Simulation summary

Crystal, Space group, Case, Theory, Remark, χ (semilocal DFT) [eV], Semilocal ionization energy [eV]
cubic Ag3Sn2Si3P6(110) slab, I-43m, -, r2SCAN+rVV10, a learned potential puts a cut that couldn't be used 0.14 J/m² lower, 4.78, 5.11
monoclinic LaY3Sc4O12(12-1) slab, Pm, -, DFT-r2SCAN, -, 1.69, 6.57
stannite-type Cu2CdSiTe4(001) slab, -, -, r2SCAN+rVV10, -, 3.85, 4.60
orthorhombic Li2Si3O7(001) slab, Pbcm, -, r2SCAN+rVV10, -, 0.91, 6.84
PbMgF4, Cmc21, (010) surface, r2SCAN+rVV10, -, 2.73, 8.16
orthorhombic Nd3FeO6(110) slab, Cmc21, -, DFT-r2SCAN, 4f levels left out, 2.05, 4.61
tetragonal Zn2GeS4(101) slab, I-42m, -, r2SCAN+rVV10, -, 3.67, 6.71
orthorhombic Zn2TaN3(100) slab, Cmc21, -, r2SCAN+rVV10, -, 3.23, 5.86